DFT results

* amorphous In-Ga-Zn oxide (In:Ga:Zn = 1:1:4), O atom (bonded to 1 In, 1 Ga and 2 Zn at 1.87 to 2.14 Å) (the higher in coupling of 2 such), defect-free, quenched sample 5: HSE06 on r2SCAN geometries (remark: such values missed their lab check; a learned potential made the glass) oxygen-17 quadrupolar coupling C_Q 3.11 MHz
* amorphous InGaO_x (In/Ga = 1/5), O atom (bonded to 1 In and 2 Ga; 3.02 Å from the defect) at an O vacancy holding one H (charge -1; as H on metal; the missing O was bonded to 1 In and 2 Ga; nearest metals Ga at 1.3 Å, Ga at 2.0 Å, In at 2.2 Å, Ga at 3.5 Å and Ga at 3.6 Å): LAK on r2SCAN geometries (remark: such values missed their lab check; a learned potential made the glass; metals trap two of the electrons, and in HSE06 such forms are almost never as stable as charge +1) oxygen-17 quadrupolar coupling C_Q 3.44 MHz
* amorphous GaZnO_x (Ga/Zn = 2/1), O atom (bonded to 2 Ga and 2 Zn at 1.87 to 2.37 Å), defect-free, quenched sample 8: DFT-r2SCAN (remark: such values missed their lab check; a learned potential made the glass) oxygen-17 quadrupolar coupling C_Q 4.03 MHz, quadrupolar asymmetry parameter ηQ 0.86
* amorphous indium gallium zinc oxide with an atomic ratio of In:Ga:Zn = 5:1:3, O atom (bonded to 2 In and 2 Zn; 2.79 Å from the defect) at an O vacancy holding one H (charge -1; as H on metal; the missing O was bonded to 2 In, 1 Ga and 1 Zn; nearest metals Ga at 1.8 Å, In at 2.1 Å, In at 2.2 Å, Zn at 2.2 Å and In at 3.5 Å): LAK on r2SCAN geometries (remark: such values missed their lab check; a learned potential made the glass; it may ionize in a larger cell; metals trap two of the electrons, and in HSE06 such forms are almost never as stable as charge +1) oxygen-17 quadrupolar coupling C_Q 3.87 MHz